Simulation summary

1. SiBr3I* → SiBr2I* + Br* on the Si-terminated tetragonal MoSi2(112) surface: r²SCAN+rVV10//rev-vdW-DF2 (remark: the same calculation in rev-vdW-DF2 missed its lab check) ETS relative to the gas-phase reactant -0.71 eV
2. reaction Rh(acac)(cod)* → Rh(acac)* + cod* on Rh(111) precovered with 2.5 CH3 per nm², 1.57 nm² cell, acac: acetylacetonate, cod: 1,5-cyclooctadiene: optB88-vdW//rev-vdW-DF2 (remark: the same calculation in rev-vdW-DF2 missed its lab check on clean surfaces' barriers; the search may have missed a lower arrangement of the layer; DFT didn't follow the whole path) ETS relative to the gas-phase reactant -1.55 eV
3. C2H2* → 2 CH* on O-precovered Ru(0001) (3.9 O/nm²), in-plane cell area 1.02 nm²: r²SCAN+rVV10//rev-vdW-DF2 (remark: the same calculation in rev-vdW-DF2 missed its lab check on clean surfaces' barriers; any barrier to entering the layer is left out) ETS relative to the gas-phase reactant -1.94 eV
4. elementary step HI* → H* + I* on O/Mo(110) (O precoverage 10.7 nm⁻²), in-plane cell area 1.12 nm²: rev-vdW-DF2 (remark: this method missed its lab check on clean surfaces' barriers; the layer has a lower arrangement that the search missed; any barrier to entering the layer is left out; the saddle is mainly another motion than the bond's breaking) ETS relative to the gas-phase reactant -0.55 eV